Calculations on Ti6Ni7 (#166) with GGA-PBEsol yield a density of states N(E) averaged over approximately EF ± 0.4 eV of 1.121 states/eV per atom, a Voigt–Reuss–Hill shear modulus of 85.75 GPa, a VRH Young's modulus of 222.2 GPa, a single-crystal elastic constant C11 of 324.9 GPa, a single-crystal elastic constant C12 of 125.1 GPa and a single-crystal elastic constant C13 of 105.7 GPa.

With HISS, we obtain for HfSn3S5Se3 (#6) a calculated minimum direct band gap of 1.935 eV and a directional harmonic mean hole mass ⟨1/mh*⟩⁻¹ of 0.421 m_0.

With r²SCAN, we obtain for Ag3BiTe4 (#12) a density of states N(E) averaged over approximately EF ± 0.4 eV of 0.402 states/eV per atom.

Calculations on a Se-for-I substitution in a sheet of ZrS2I2 (substituted fraction x = 1/12) with r²SCAN+D3(BJ) yield a cell spin magnetic moment of 1 Bohr magnetons and a largest on-site spin moment of 0.565 Bohr magnetons.

Calculations on the (110) MoNiB2 surface (#11) (11.6 Å thin film) with HSE (remark: doubtful: it includes the strain energy of another functional's geometry) yield a surface formation energy of 2.91 J/m^2.

Calculations on HgMoNiIr (I4/mmm) with r²SCAN yield a mass density of 15.04 g/cm^3, an average nearest-neighbour interatomic distance of 2.679 angstrom, an a-axis length of 3.932 angstrom, a length of lattice vector c of 15.64 angstrom, an Ir–neighbour distance averaged over the 12 closest atoms of 2.778 angstrom and a Ni–neighbour distance averaged over the 12 closest atoms of 2.777 angstrom.

Calculations on Ge substituting for V in Mg3V2O8 (Cmce) (1 in 4) with optB86b-vdW+U yield a cell spin magnetic moment of 1 Bohr magnetons and a largest on-site spin moment of 0.264 Bohr magnetons.

Calculations on Ca5H5BrCl9 (#1) (distant dopant pair) with GGA-PBEsol yield a calculated width of the largest electronic gap close to EF of 5.464 eV and a calculated E_gap (HOMO-LUMO) of 5.464 eV.

With DFT-LDA, we obtain for the neutral Al self-interstitial in Al4NPAs2 (#25) (cell size N_atoms = 32) a density of states N(E) averaged over approximately EF ± 0.4 eV of 0.133 states/eV per atom.

Calculations on Ta3NbCr3 (#187) with r²SCAN yield a density of states N(E) averaged over approximately EF ± 0.4 eV of 0.782 states/eV per atom and an E_mix (ref. Ta4Cr3 and Nb4Cr3, both P6/mmm) of 0.277 meV/atom.

Calculations on a neutral Fe vacancy in NaFeAlH6 (#149) (cell size N_atoms = 72) with GGA-PBEsol yield a cell spin magnetic moment of 2 Bohr magnetons and a largest on-site spin moment of 0.273 Bohr magnetons.

With GGA-PBEsol, we obtain for the (11-20) RbAmO2F2 surface (#166) (4.2 Å thin film) an ionization energy of 3.57 eV.

Calculations on a neutral Na vacancy (site 2 of 3) in Na3VBr6 (#5) (cell size N_atoms = 30) with r²SCAN yield an average outward movement of the atoms coordinating the defect site of 0.028 angstrom and a largest displacement of a host atom of 0.081 angstrom.

With HSE, we obtain for BaCaLaNbO6 (#8) a calculated energy band gap of 4.98 eV.

With rev-vdW-DF2, we obtain for the (110) InAlBi2 surface (#122) (4.6 Å thin film) an electron affinity χ of 3.87 eV.

With HSEsol, we obtain for a (10-10) surface slab of MgCd3Zn2S6 (t_film ≈ 12 Å, surface ∥ parent {11-20}_hex, Se replacing the outermost S) a calculated minimum direct band gap of 3.078 eV.

Calculations on Rb2NaMnF6 (#139) with PBEsol+DMFT yield a maximum dynamically screened moment of a d shell in the paramagnetic state of 3.915 Bohr magnetons and a maximum short-time (τ = 0) d-shell moment of 3.962 Bohr magnetons.

Calculations on Sr2AgB2S6 (#12) with r²SCAN (remark: doubtful: two programs disagree under PBEsol) yield an a-axis length of 11.62 angstrom.

Calculations on Ni6CoPt (#187) with MACE-MPA-0 (machine-learned potential) yield a compression modulus of 211 GPa.

With GGA-PBEsol, we obtain for Ni6AuZn5 (#10) a compression modulus of 177 GPa.

With HSE, we obtain for a neutral Al vacancy (next to 9 Al and 2 Co) in FeCoAl12 (#38) (28-atom cell, chemical potentials of the pure elements) (remark: doubtful: it includes the strain energy of another functional's geometry) a formation enthalpy of 0.51 eV.

With r²SCAN, we obtain for As substituting for Te in Ag2In2S3Te (C2) (12.5% As) a calculated E_gap (HOMO-LUMO) of 0.194 eV.

With GW (G0W0@PBEsol), we obtain for Sn3Si2GeN8 (#8) a calculated energy band gap of 2.24 eV.

With HSEsol, we obtain for a neutral Al vacancy (site 3 of 3) in AgAl6 (#139) (cell size N_atoms = 35) a density of states N(E) averaged over approximately EF ± 0.4 eV of 0.293 states/eV per atom.